Q: What does HSE06 give for V_O in cubic Sc₂O₃ (Ia3̄, No. 206) (lowest-energy configuration for each charge state) (remark: not checked against measurements)?
A: The change in defect formation energy at -1.5% volumetric strain under hydrostatic deformation, charge state 0 is -1 meV, the change in defect formation energy at +1.5% volumetric strain under hydrostatic deformation, charge state 0 is -5 meV, the ΔE_f at -2% biaxial strain in the (001) plane, lowest-energy defect orientation, q = 0 is -34 meV, the ΔE_f at +2% biaxial strain in the (001) plane, lowest-energy defect orientation, q = 0 is -29 meV, the change in defect formation energy at -1% strain under uniaxial stress along [110] for charge state 0, most favorable orientation is -6 meV and the change in defect formation energy at +1% strain under uniaxial stress along [110] for charge state 0, most favorable orientation is -10 meV.

Q: What does HSE06 give for Si_Hf-V_O in ferroelectric orthorhombic HfO₂ (lowest-energy configuration for each charge state) (remark: the supercell may bias an open shell's anisotropy; its two charges lie on unlike sites or axes; a charge isn't stable at this strain; not checked against measurements)?
A: The defect level E(+2/+1) − E_v, hydrostatic strain with ΔV/V₀ = +1.5% is 4.248 eV and the (+2/+1) charge transition level above the VBM at +2% biaxial strain in the (001) plane is 4.242 eV.

Task: estimate the r2SCAN result for an In atom (neighbours O at 2.05, 2.09, 2.12, 2.21, 2.40 and 2.42 Å; nearest metal Zn at 3.12 Å; 3.22 Å from the defect) at interstitial H (charge 0; as H on metal; nearest metals Zn at 1.8 Å, Ga at 2.2 Å, Zn at 2.4 Å, Zn at 2.6 Å and Ga at 2.7 Å) in a-InGaZnO₄ (cooling rate 3 K/ps) (remark: a learned potential made the glass; this method's Ga and In couplings were 30 to 70% too small in two measured radicals; the isotropic part lacks core polarization; this form is never the stable one in HSE06).
Answer: A_iso(¹¹⁵In) -28.5 MHz, smallest-magnitude principal value of the ¹¹⁵In hyperfine tensor -27.4 MHz, ¹¹⁵In hyperfine coupling tensor principal component (intermediate in magnitude) -28.1 MHz and ¹¹⁵In hyperfine coupling tensor principal component (largest in magnitude) -29.9 MHz

Q: What does LAK on r²SCAN geometries give for an O vacancy (charge +1; the missing O was bonded to 2 Ga and 1 Zn; nearest metals Ga at 1.6 Å, Ga at 1.7 Å, Zn at 2.2 Å, Ga at 2.9 Å and Ga at 3.2 Å) in a-Ga-Zn-O (cation ratio Ga:Zn = 5:1) (remark: not checked against measurements; a learned potential made the glass; this form is never the stable one in HSE06)?
A: The second-moment width √M_2 of the full In, Ga and H ESR hyperfine envelope is 60.5 mT, the standard deviation of the full EPR spectrum due to In, Ga and H hyperfine splittings excluding the largest-contributing nucleus is 34.2 mT and the spin PR (fraction of the ~170-atom supercell) is 0.047.

Q: What does rev-vdW-DF2 give for CNC(CH₃)NC on the (111) surface of rhodium (remark: this method missed its lab check)?
A: The energy of formation from CH₄(g), NH₃(g) and H₂(g) is 4.63 eV.

Task: estimate the PBE0-D3(BJ)/SMD//B3LYP-D4 result for Si–Ge bond cleavage in SiH₂(GeH₃)-GeH₃ (SiGe cluster model) by HF₂⁻ and NH₄⁺ in aqueous solution (reactants plus 3 explicit H2O, preformed etchant complex conc. 1 M, associative mechanism) (remark: this method missed its lab check; no saddle was found, so a constrained structure stands in for it; in ωB97M-V/SMD it lies below a neighboring minimum, so is no barrier from that side).
Answer: relative free energy of TS2 at 25 °C (Si-Ge cleavage, separated reactants taken as zero) 88.5 kJ/mol

Task: estimate the r²SCAN-D4/SMD//B3LYP-D4 result for the aqueous cleavage of the Si-N bond of Si(CH3)3-NHSiH3 (a cluster model of SiCN) by water (3 further explicit waters, in pure water, direct path with no adduct) (remark: this method missed its lab check; ωB97M-V's Si-N barriers are far below those from measured etch rates).
Answer: ΔG‡ at 25 °C (maximum rise in G from the reactants or any prior minimum) 115.9 kJ/mol and log10 of the pseudo-first-order Eyring rate constant per bond in s⁻¹ at 25 °C in pure water -7.5

Q: What does r2SCAN give for the bound vacancy–nitrogen pair in W (Im3̄m, No. 229) (N coordinated by 5 W) (remark: not checked against measurements)?
A: The binding energy of interstitial nitrogen to the vacancy excluding ZPE (positive for attraction) is 2.62 eV and the E_bind(N_i–vacancy) incl. ZPE (attraction positive) is 2.62 eV.

Task: estimate the r²SCAN+rVV10 result for a coherent, periodic (110) multilayer of perovskite-phase SrTiO₃ and LaAlO₃ (3 and 1 cation planes in turn, stress-free, space group Pmma, pseudocubic axes a ≤ b) (remark: not checked against measurements).
Answer: cell parameter a 3.865 Å, b-axis lattice constant 3.865 Å, c lattice parameter 3.873 Å, V/Z 57.87 Å^3 and average M–X–M angle between connected octahedra 171.6 °

Task: estimate the PBEsol result for rutile TiO2 with 2 Al for Ti and 1 O vacancy in 8 formula units (lowest arrangement found, (110) film strained 50% of the way to the lattice of SnO2, space group P1, the ideal rutile cell's axes a ≤ b) (remark: the same calculation in PBEsol on the r2SCAN+rVV10 structure missed its lab check; its symmetry isn't settled).
Answer: optical relative permittivity parallel to a 5.66, optical dielectric constant along the b axis 5.67 and high-frequency dielectric constant along c 6.00

Task: estimate the optB88-vdW//r²SCAN+rVV10 result for the reaction [C5H8O2]H* + RuO4 → [C5H8O2]ORuO2(OH)* at a full inhibitor layer of pivalic acid (bound by tBuCOOH + NH2* → C5H9O2* + NH3; 3.4 per nm²) on amorphous Si3N4 with 4.3 NH2 and 4.3 NH per nm² (1.16 nm² cell) (remark: not checked against measurements; its edge-sharing tetrahedra may be unusually reactive; one patch of a glass that a learned potential made; the slab has a lower form).
Answer: reaction energy with the products still adsorbed, referenced to the separated reactants -0.84 eV

Task: estimate the DD-r²SCAN result for Nᵢ in sapphire (Al₂O₃) (lowest-energy configuration for each charge state) (remark: not checked against measurements).
Answer: minimum principal component of the elastic dipole tensor, charge state -1, Fermi level at the valence band maximum (positive for expansion) 8.5 eV, middle eigenvalue of the elastic dipole tensor, charge state -1, E_F at the valence band maximum (positive for lattice expansion) 16.1 eV and largest principal value of the elastic dipole tensor in charge state -1 with the Fermi level at the VBM (positive for lattice expansion) 25.3 eV